DFT results

Within GGA-PBEsol, MnCo₂Pt₈ in C2/m is found to have a magnetic moment per atom of 0.85 Bohr magnetons per atom.
Ga2TeS in P3m1 (P3m1 order with 17% unlike pairs) was studied in MACE-MPA-0+D3(BJ) (machine-learned potential), where its V/N equals 25.5 Å3/atom.